Calculated properties

| Crystal | Symmetry | Functional | Result |
|---|---|---|---|
| ZnSiTeO₆ | No. 163 | DFT-r2SCAN | average net Bader charge per Zn atom 1.47 e; average net Bader charge per Si atom 3.32 e; average net Bader charge per Te atom 3.46 e; average net Bader charge per O atom -1.37 e |
| Y₈AsP₄S₃ | No. 166 | DFT-r2SCAN | average net Bader charge per Y atom 1.82 e; average net Bader charge per As atom -1.89 e; average net Bader charge per P atom -1.99 e; average net Bader charge per S atom -1.57 e |
| Ba₂CaSi₂O₆ | No. 166 | DFT-r2SCAN | average net Bader charge per Ba atom 1.63 e; average net Bader charge per Ca atom 1.60 e; average net Bader charge per Si atom 2.45 e; average net Bader charge per O atom -1.63 e |
| W3FeB3 | Cmcm | DFT-r2SCAN | average net Bader charge per W atom 0.84 e; average net Bader charge per Fe atom 0.04 e; average net Bader charge per B atom -0.85 e |
| UNb₆Br₁₈ | No. 148 | r2SCAN+U | average net Bader charge per U atom 2.23 e; average net Bader charge per Nb atom 1.24 e; average net Bader charge per Br atom -0.54 e |
| K₅PaSe₅ | No. 12 | r2SCAN+rVV10 | average net Bader charge per K atom 0.79 e; average net Bader charge per Pa atom 2.21 e; average net Bader charge per Se atom -1.23 e |
| MgHfGa | No. 194 | DFT-r2SCAN | average net Bader charge per Mg atom 1.52 e; average net Bader charge per Hf atom 0.66 e; average net Bader charge per Ga atom -2.18 e |
| Zn₂Sn₂AsP₃ | No. 5 | DFT-r2SCAN | average net Bader charge per Zn atom 0.65 e; average net Bader charge per Sn atom 0.98 e; average net Bader charge per As atom -0.71 e; average net Bader charge per P atom -0.85 e |
| w-BN | - | DFT-r2SCAN | average net Bader charge per B atom 2.26 e; average net Bader charge per N atom -2.26 e |
| Li₂MnSnBr₆ | No. 146 | r2SCAN+U+rVV10 | average net Bader charge per Li atom 0.91 e; average net Bader charge per Mn atom 1.37 e; average net Bader charge per Sn atom 1.21 e; average net Bader charge per Br atom -0.73 e |
| C₁₂H₁₂NaO₁₂Sm | No. 20 | r2SCAN+rVV10 | average net Bader charge per Na atom 0.91 e; average net Bader charge per Sm atom 2.31 e; average net Bader charge per H atom 0.36 e; average net Bader charge per C atom 0.64 e; average net Bader charge per O atom -1.27 e |
| C₄H₈AgFN₈ | No. 2 | r2SCAN+rVV10 | average net Bader charge per Ag atom 0.69 e; average net Bader charge per C atom 1.78 e; average net Bader charge per N atom -1.38 e; average net Bader charge per H atom 0.50 e; average net Bader charge per F atom -0.81 e |